Compound	Symmetry	Case	Functional	Remark	F 1s core-level binding energy shift relative to substitutional F on the O site in charge state +1 [eV]	F 1s initial-state CLS vs. F_O (q = +1) [eV]	F 1s XPS shift due to final-state effects (referenced to fluorine substituting for oxygen in the +1 charge state) [eV]
monoclinic hafnium(IV) oxide	#14	Sr dopant on a Hf site adjacent to the F interstitial, charge -3, atom: F with 3 Hf at 2.21 to 2.82 Å, 7 O at 2.36 to 2.75 Å and 1 Sr at 2.48 Å, part of the defect	r2SCAN ΔSCF	such values missed their lab check, which had only other elements	-2.43	-2.33	-0.10